DFT results

DFT (r2SCAN) predicts that a cobalt atom occupying a platinum lattice site (CoPt) in CaIn$_{5}$Pt in P4/mmm, No. 123 (1 in 4) has a DOS near E$_{F}$ (about ±0.4 eV) of 0.336 states/eV per atom. DFT-PBEsol gives a neutral missing zirconium atom (VZr) in HfSc$_{2}$TiZr$_{4}$ in P4/mmm, No. 123 (32-atom cell) a DOS near E$_{F}$ (about ±0.4 eV) of 1.429 states/eV per atom. DFT (r2SCAN) predicts that AuMg$_{3}$Zn$_{8}$ in Cm, No. 8 has a DOS near E$_{F}$ (about ±0.4 eV) of 0.220 states/eV per atom. DFT (r2SCAN) gives a gallium atom occupying an aluminum lattice site (GaAl) in B8 aluminum arsenide (1 in 24) a DOS near E$_{F}$ (about ±0.4 eV) of 0.195 states/eV per atom. TM gives an arsenic atom occupying a germanium lattice site (AsGe) in Ge$_{2}$Si$_{8}$TaW$_{4}$ in I4/mmm, No. 139 (25% As) a DOS near E$_{F}$ (about ±0.4 eV) of 0.196 states/eV per atom. HSE12 predicts that P substituting for S in Y5Se5S2 in C2/m (1 in 6) has a DOS near E$_{F}$ (about ±0.4 eV) of 0.107 states/eV per atom. hybrid DFT (HSE06) gives a titanium atom occupying a niobium lattice site (TiNb) in ordered Ta$_{0.75}$Nb$_{0.25}$W in Pmmm, No. 47 (1 in 4) a DOS near E$_{F}$ (about ±0.4 eV) of 0.683 states/eV per atom. DFT-PBEsol gives a neutral hafnium-on-iron antisite defect (HfFe) (14-fold site) in Fe$_{4}$Hf$_{3}$Ta in P4/mmm, No. 123 (32-atom cell) a DOS near E$_{F}$ (about ±0.4 eV) of 0.748 states/eV per atom, a DOS spin polarization near E$_{F}$ of 14.18 % and a maximum atom-resolved spin moment of 0.554 μ_B.